We ran PBEsol on NaCaLaO2F4 (#8) and found that its magnetic moment is 0.00 μB per atom.
We ran r2SCAN on Zr3GaSc3O12 (#146) and found that its magnetic moment is 0.00 μB per atom.
We ran r2SCAN on BiLa2O2 (#72) and found that its magnetic moment is 0.00 μB per atom.
We ran r²SCAN+U on W24HfO50 (#143) and found that its magnetic moment is 0.00 μB per atom.
We ran r²SCAN+rVV10 on GaCdAsS (#31) and found that its magnetic moment is 0.00 μB per atom.
We ran r2SCAN on Ru7TiO16 (#71) and found that its magnetic moment is 0.08 μB per atom.
We ran r²SCAN+rVV10 on InPb2Ba4TlO12 (#148) and found that its magnetic moment is 0.00 μB per atom.
When Zn3Ag (#59) is calculated with r2SCAN, the magnetic moment is 0.00 μB per atom.
When TaNbMoB6 (P-6m2) is calculated with r2SCAN (remark: the magnetic order is undecided), the magnetic moment is 0.00 μB per atom.
We ran r²SCAN+rVV10 on CsNaY3O2F9 (#1) and found that its magnetic moment is 0.00 μB per atom.
When PtIrHfScSb2 (#25) is calculated with r²SCAN+rVV10, the magnetic moment is 0.00 μB per atom.
We ran r2SCAN on Ho2CsTe3 (#187) (remark: 4f moments left out; the magnetic order is undecided) and found that its magnetic moment is 0.04 μB per atom.
We ran PBEsol on Ru3YB2 (#191) and found that its magnetic moment is 0.00 μB per atom.
We ran HSE06 on Ba2Pb (Fm-3m) and found that its magnetic moment is 0.00 μB per atom.
When ordered PtSe0.25S0.75 (#3) is calculated with r2SCAN, the magnetic moment is 0.00 μB per atom.
When BaTaNbO6 (P-3) is calculated with r²SCANh, the magnetic moment is 0.00 μB per atom.
When Ni8Pt (Immm) is calculated with r2SCAN, the magnetic moment is 0.72 μB per atom.
We ran r²SCAN+rVV10 on V3TlO9 (#12) and found that its magnetic moment is 0.00 μB per atom.
When Pd3NiO4 (#69) is calculated with r²SCAN+U, the magnetic moment is 0.00 μB per atom.
When Re8CuAl5 (P4/mmm) is calculated with r2SCAN, the magnetic moment is 0.00 μB per atom.
We ran r2SCAN on RbGe3As3 (Pnma) and found that its magnetic moment is 0.00 μB per atom.
When MgCu2K3F9 (#125) is calculated with r2SCAN, the magnetic moment is 0.00 μB per atom.
When tungsten diselenide (#186) is calculated with r²SCAN+rVV10, the magnetic moment is 0.00 μB per atom.
When SrTa3O8 (Amm2) is calculated with r2SCAN, the magnetic moment is 0.00 μB per atom.